Within HSE06, MgHfO3 [R3c] is found to have a theoretical min. direct gap of 6.93 eV, a mass per unit volume of 7.32 g cm⁻³ and a ΔE vs. competing phases of 29 meV atom⁻¹.
Within HSE06, monoclinic Lu₂GeO₅ [C2/c] is found to have a theoretical min. direct gap of 5.55 eV and a theoretical E_gap with SO coupling of 5.53 eV.
orthorhombic Rb₁₂Na₅MoBi₅Cl [Amm2] was studied in HSE06, where its theoretical min. direct gap equals 0.86 eV.
TlBa2ReO6 [C2/m] was studied in HSE06, where its theoretical min. direct gap equals 2.93 eV.